Calculated properties

1. MnTiS2Br2 (Pmm2, No. 25): TPSS density of states N(E) averaged over approximately EF ± 0.2 eV 0.539 states/eV per atom, spin polarization near the Fermi level -22.06 %, maximum site-projected spin moment 3.849 μB
2. HgZnSe2 (R3m), +0.8% biaxial strain in the (11-20) plane: PBE cell volume per atom 27 Å³/atom